Simulation summary

[PBEsol] Ti2MgSrN4 in P4mm: lowest Γ-point phonon frequency excluding acoustic modes (imaginary reported as negative) = -195.3 cm^-1
[r²SCAN+SOC] Ti2RuHfN2 in Pm: near-Fermi-level density of states (DOS, window half-width ≈ 0.2 eV) = 0.490 states/eV per atom